Simulation summary

According to r2SCAN+SOC, an As dopant on a Ge site (As_Ge) in Ca3ZnAl3Ge2 [P31m, no. 157] (substituted fraction x = 1/6) (remark: doubtful: it includes the strain energy of another functional's geometry) has a substitution energy of -0.78 eV.
At the LDA (VWN) level, a two-dimensional crystal of BiGaSnTe [R3m, no. 160] (2 monolayers) shows a D(E) averaged from about 0.2 eV below to about 0.2 eV above E_F of 0.089 states/eV per atom.
According to TASK, a two-dimensional crystal of WMo2SSe5 [Cm, no. 8] (1-layer-thick film) (remark: doubtful) has an E_vac − E_VBM of 5.52 eV.
At the hybrid DFT (HSE06) level, a neutral vacancy on the Ba sublattice (V_Ba) (next to 8 Ba) in Ba5Sr4 [I4/mmm, no. 139] (27 atoms per supercell) shows a D(E) averaged from about 0.4 eV below to about 0.4 eV above E_F of 1.333 states/eV per atom.